First-principles data

Within DFT-r2SCAN, Cu4Hf3Si2 (P-62m) is found to have a magnetic moment of 0.00 μ_B/atom.

Within DFT-PBEsol, Fe3MnTa2 (P63/mmc) is found to have a shear modulus of elasticity of 116.9 GPa and a Young modulus of 303 GPa.

The (110) facet of NTaZr (P4/nmm) was studied in DFT-r2SCAN, where its specific surface energy equals 2.06 J/m2.

Within DFT-r2SCAN, the (011) facet of O4Ti2V (Fdd2) is found to have a specific surface energy of 1.50 J/m2.

Within DFT-r2SCAN, AlCaHO5Si (P212121) is found to have a shear modulus of elasticity of 93 GPa and a Young modulus of 230 GPa.

Within DFT-r2SCAN, the (011) surface of Y2IrO6 (P21/c) is found to have a specific surface energy of 0.83 J/m2.

Ga4Hf2Ti3 (P21/c) was studied in DFT-r2SCAN (remark: the magnetic order is undecided), where its largest site-resolved magnetic moment equals 0.90 μB, its magnetisation μ_0M equals 0.00 T, its absolute value of the spin polarization at E_F equals 0.00 % and its lowest energy among non-FM spin configurations, referenced to FM equals -7 meV per magnetic atom.

Within DFT-r2SCAN, Al2Se6Zn3 (R3) is found to have a magnetic moment of 0.00 μ_B/atom.

Within derived from r2SCAN and from the RPA on formation and cohesion (on r2SCAN's orbitals), OsO2 (P42/mnm) is found to have an abs(ΔE_f(RPA) − ΔE_f(DFT)) of 0.108 eV atom⁻¹.

Within DFT-r2SCAN, La2MnSb4 (P-4m2) is found to have a largest site-resolved magnetic moment of 4.11 μB, a magnetisation μ_0M of 0.26 T, an absolute value of the spin polarization at E_F of 37 % and a lowest energy among non-FM spin configurations, referenced to FM of 5 meV per magnetic atom.

Within DFT-r2SCAN, the (111) facet of GaHf2Si (P21/m) is found to have a specific surface energy of 1.76 J/m2.

Hf2MoO6 (P-1) was studied in r2SCAN+U, where its formation energy from the elements equals -3.21 eV atom⁻¹.

tetragonal dimanganese antimonide was studied in DFT-r2SCAN, where its density equals 6.77 g/cc, its ΔE vs. competing phases equals -1 meV per atom, its cohesive energy E_c equals 3.16 eV atom⁻¹ and its density of states at the Fermi level equals 0.51 per eV per atom. As measured, it has a density of 7 g/cm³.

Within r2SCAN+U, MgMn5O8 (I-4m2) is found to have an incompressibility of 143 GPa.

The (211) facet of Al2CaS2Se2 (Ama2) was studied in DFT-r2SCAN, where its specific surface energy equals 0.48 J/m2.

strontium aluminate (C2) was studied in derived from AFQMC on cohesion (with the RPA's size correction), where its electron correlation contribution to the cohesive energy equals 1.74 eV atom⁻¹.